[HSE06+D3(BJ)] VPdTe4 (Cm), sheet, 1L nanosheet: net magnetization = 0.18 μB/atom
[HSE] RhPtNiGa (F-43m), (110) surface, 4.2 Å film (remark: doubtful: the cells may be in different spin or electronic states, so their differences needn't come from the stated change): net magnetization = 0.49 μB/atom
[GGA-PBEsol] Fe6Co2N, (101) film, ≈8-Å-thick layer with the outermost Co substituted by Ni, indices in the ordered crystal's lattice basis: net magnetization = 1.86 μB/atom
[HISS] CoNi3Cu2 (P3m1), (11-20) facet, 3.7 Å thick layer: net magnetization = 0.81 μB/atom
[LDA+U] K2VCl3F (Immm), (010) facet, 9.8 Å thick layer (remark: not the ground state): net magnetization = 0.43 μB/atom
[GGA-PBEsol] CsCrVCl6 (P312): net magnetization = 0.67 μB/atom
[DFT-LDA] RhCoPt2 (R-3m), (10-10) surface, 7.8 Å film: net magnetization = 0.57 μB/atom
[MS-B86bl] Na3SmBr6 (R-3): net magnetization = 0.50 μB/atom
[DFT-LDA] Hf4Fe (I4/m): net magnetization = 0.04 μB/atom
[rev-vdW-DF2+SOC] MnAlTe4 (P2/m), sheet, 1 layer: net magnetization = 0.46 μB/atom
[HISS] Ca2CuFeO3S (P4/nmm), (100) surface, 5.6 Å film (remark: doubtful: the run may have ended in a false, metastable or unconverged electronic or spin state): net magnetization = 0.56 μB/atom
[vdW-DF2] MnFe2Pt8 (C2/m), (100) facet, 13.3 Å thick layer: net magnetization = 1.09 μB/atom
[HISS] Y4Co4Ga (C2/m), (010) facet, 6.0 Å thick layer: net magnetization = 0.50 μB/atom
[GGA-PBEsol] MnCo2 (Cmcm), (001) facet, 9.7 Å thick layer (remark: doubtful): net magnetization = 0.44 μB/atom
[GGA-PBEsol] rubidium iron molybdate (RbFeMo2O8) (P-3), (10-10) facet, 14.8 Å thick layer (remark: not the ground state): net magnetization = 0.42 μB/atom
[HSE] Fe5Pt2Pd2Ni (P4mm): net magnetization = 1.83 μB/atom